Computed values

| formula | case | theory | remark | result |
|---|---|---|---|---|
| monolayer BN on a polar monolayer of α-In2Se3-type Al2Se3 | √7×√7 on √3×√3 cells, rotated by 11°, the polar layer strained to fit, the polar layer's dipole towards BN, which lies on its fourfold side | HSE06 on r2SCAN+rVV10 geometries | not checked against measurements | calculated band-gap energy 2.47 eV |
| polar orthorhombic (Pca21) HfO2 with Y on 6.25% of the cation sites and compensating vacancies on 1.56% of the O sites | (111) film at +2% biaxial strain, one quasi-random Hf30Y2O63 cell | HSE06 on r2SCAN+rVV10 geometries | not checked against measurements | calculated band-gap energy (counting any defect levels) 5.03 eV |
| Ce-doped m-ZrO2 (P21/c), 3.12 cat% Ce | stress-free, one quasi-random Zr31CeO64 cell | HSE06 on r2SCAN+rVV10 geometries | not checked against measurements | calculated band-gap energy (counting any defect levels) 4.11 eV |
| 5-layer MoS2 with AbA CaC AcA CaC AbA stacking | sites lettered from the bottom, anions in capitals | rev-vdW-DF2 with spin-orbit coupling | not checked against measurements | calculated band-gap energy 0.93 eV |
| monoclinic (P21/c) Hf0.5Zr0.5O2 with Gd on 12.5% of the cation sites and compensating vacancies on 3.12% of the O sites | clamped to the polar phase's (001) plane at -2% biaxial strain, in its own lowest orientation, one quasi-random Hf14Zr14Gd4O62 cell | r2SCAN | not checked against measurements; 4f levels left out | calculated band-gap energy (counting any defect levels) 4.19 eV |
| Pca2₁ Hf0.5Zr0.5O2 with 3.12% Si on the cation sites | stress-free, one quasi-random Zr16Hf15SiO64 cell, uniform polarization reversal through the tetragonal structure | HSE06 on r2SCAN+rVV10 geometries | - | calculated band-gap energy (at the transition state) 5.76 eV |
| orthorhombic Pca2_1 Hf0.5Zr0.5O2 with Y and Gd on 3.12% and 3.12% of the cation sites and compensating V_O on 1.56% of the O sites | stress-free, one quasi-random Hf15Zr15YGdO63 cell | r2SCAN+rVV10 | not checked against measurements; 4f levels left out | calculated band-gap energy (counting any defect levels) 3.77 eV |
| zinc-blende-type Ga0.75Sc0.25N alloyed with La at a cation fraction of 16.7% | stress-free, one quasi-random Ga28Sc12La8N48 cell | HSE06 on r2SCAN+rVV10 geometries | this method missed its lab check | calculated band-gap energy (counting any defect levels) 2.78 eV |
| Mg+Si co-substituted AlN in the zinc blende structure (cation site fractions: Mg 25%, Si 25%) | stress-free, one quasi-random Al24Mg12Si12N48 cell | LDA | the same calculation in HSE06 missed its lab check | calculated band-gap energy (counting any defect levels) 2.06 eV |
| HfO2 (Pbcn, SG 60) with lanthanum at 6.25% of cation sites, charge neutrality being kept by oxygen vacancies at 1.56% of oxygen sites | stress-free, one quasi-random Hf30La2O63 cell | HSE06 on r2SCAN+rVV10 geometries | not checked against measurements | calculated band-gap energy (counting any defect levels) 4.91 eV |
| P42/nmc tetragonal Hf0.5Zr0.5O2, Er on 6.25% of cation sites, compensating O vacancies on 1.56% of O sites | clamped to the polar phase's (111) plane at -2% biaxial strain, in its own lowest orientation, one quasi-random Hf15Zr15Er2O63 cell | HSE06 on r2SCAN+rVV10 geometries | not checked against measurements; the tetragonal cell is distorted, and is tetragonal only on average; 4f levels left out | calculated band-gap energy (counting any defect levels) 5.81 eV |
| 6-layer stack of InSe in AbbA BccB AbbA BccB AbbA BccB stacking | sites lettered from the bottom, anions in capitals | rev-vdW-DF2 with spin-orbit coupling | not checked against measurements | calculated band-gap energy 0.45 eV |
| Na/Al co-substituted wurtzite ZnO with cation-site fractions of 16.7% Na and 16.7% Al | stress-free, one quasi-random Zn32Na8Al8O48 cell | HSE06 | this method missed its lab check | calculated band-gap energy (counting any defect levels) 2.23 eV |
| SnS-type SnSe monolayer | at +2% strain along the zigzag axis with the other axis held, relaxed from a polar start | PBEsol with spin-orbit coupling | not checked against measurements; the polar form is unstable; another form is lower than the polar one | calculated band-gap energy 0.54 eV |
| anatase polymorph of TiO2 with 2 In and 1 W incorporated substitutionally at Ti sites for every 8 formula units | lowest arrangement found, stress-free, space group P1 | PBEsol | not checked against measurements | calculated band-gap energy 2.23 eV |
| tetragonal (P42/nmc) Hf0.5Zr0.5O2 with Fe on 12.5% of the cation sites and compensating vacancies on 3.12% of the O sites | stress-free, one quasi-random Hf14Zr14Fe4O62 cell | HSE06 on r2SCAN+rVV10 geometries | not checked against measurements; the tetragonal cell is distorted, and is tetragonal only on average | calculated band-gap energy (counting any defect levels) 3.62 eV |
| wurtzite AlN with a B cation site fraction of 8.33% and every dopant column along c fully occupied | stress-free, Al44B4N48 cell | HSE06 | this method missed its lab check | calculated band-gap energy (counting any defect levels) 5.75 eV |
| perovskite SrTiO3 with 2 Y for Ti and 1 O vacancy in 4 formula units | lowest arrangement found, stress-free, space group Pm | PBEsol | not checked against measurements | calculated band-gap energy 2.67 eV |
| few-layer WS2 (5 layers, stacked AbA CaC AbA CaC AbA) | sites lettered from the bottom, anions in capitals | rev-vdW-DF2 | not checked against measurements | calculated band-gap energy 1.08 eV |
| wurtzite AlN with Sc on 25% of the cation sites, with the dopants filling adjacent basal planes in turn | stress-free, Al36Sc12N48 cell | HSE06 on r2SCAN+rVV10 geometries | this method missed its lab check | calculated band-gap energy (counting any defect levels) 4.31 eV |
| rutile (100) TiO2/GeO2 SL | 7 and 1 cation planes in turn, stress-free, space group P2/m | r2SCAN+rVV10 | not checked against measurements | calculated band-gap energy 2.12 eV |
| wz-Al0.75Sc0.25N with Hf and compensating vacancies on 12.5% and 4.17% of the cation lattice sites, respectively | stress-free, one quasi-random Al28Sc12Hf6N48 cell, lowest unconstrained path found for polarization reversal in 48 formula units | HSE06 on r2SCAN+rVV10 geometries | - | calculated band-gap energy (at the transition state) 3.19 eV |
| (Gd, Nb) co-doped monoclinic HfO2 (P21/c) with 3.12% Gd and 3.12% Nb on the cation sites | stress-free, one quasi-random Hf30GdNbO64 cell | PBEsol | not checked against measurements; 4f levels left out | calculated band-gap energy (counting any defect levels) 3.01 eV |
| Dy-doped antipolar orthorhombic Pbca ZrO2 with 12.5% Dy on the cation sites and 3.12% charge-compensating O vacancies on the O sites | stress-free, one quasi-random Zr28Dy4O62 cell | HSE06 on r2SCAN+rVV10 geometries | not checked against measurements; 4f levels left out | calculated band-gap energy (counting any defect levels) 5.22 eV |